First-principles data

ordered Mg0.5Hg0.5S (R3m) by PBEsol → effective mass of electrons 0.10 m0